compound & symmetry & case & theory & remark & result \\
\hline
MgCu5 & R32 & (10-10) surface, 5.2 Å film & r2SCAN & - & electronic density of states near the Fermi level (within about 0.2 eV) 0.396 states/eV per atom \\
Mn$_4$Fe$_2$GeSi & P$\bar{4}$m2, #115 & - & PET-OMat-S (machine-learned potential) & - & cell volume per atom 11 Å³/atom \\
TiGeO4 & P2/c & Nb substituting for Ti, 1 in 4 & HSE06 & - & calculated largest E$_g$ near the Fermi energy 3.852 eV; calculated energy of the lowest unoccupied state relative to the highest occupied state 0.000 eV \\
BaSrFe$_2$Rh$_2$P$_4$ & C222, #21 & - & WC & - & calculated bandgap energy 0.0 eV \\
HfIrCu$_4$ & F$\bar{4}$3m, #216 & substitutional Au impurity at the Ir site ($\mathrm{Au_{Ir}}$), 1/4 substitution & r2SCAN & - & ΔE$_{sub}$ -0.1 eV \\
Rb2TiBrCl5 & I4mm & - & PBEsol & - & bulk modulus B 14 GPa \\
antimony thiophosphate & C222$_1$, #20 & (110) surface, 5.4 Å slab & SCAN & - & E$_{vac}$ − E$_{CBM}$ 3.6 eV \\
SrCa$_2$O$_3$ & P$\bar{3}$m1, #164 & - & LDA & - & elastic-constant Debye temperature T$_D$ 587.1 K \\
lithium hexachloroiridate(IV) & R$\bar{3}$, #148 & - & HSE06 & doubtful: it includes the strain energy of another functional's geometry & ΔE$_f$ -1.2 eV atom⁻¹ \\
CoCu$_2$Al$_3$ & P3m1, #156 & - & vdW-DF-cx & - & electronic density of states near the Fermi level (within about 0.2 eV) 0.493 states/eV per atom; near-E$_F$ spin polarization -6.92 %; maximum site-projected spin moment 0.505 Bohr magnetons \\
Ba2GaSn6 & Fm-3m & (110) surface, 10.8 Å film & r2SCAN & - & electronic density of states near the Fermi level (within about 0.2 eV) 0.584 states/eV per atom \\
Rb2TcCl6 & Fm-3m & neutral Tc vacancy, 36-atom cell & r2SCAN & - & average displacement of first-nearest-neighbor atoms away from the defect site 0.127 Å; largest displacement magnitude among host-lattice atoms 0.721 Å \\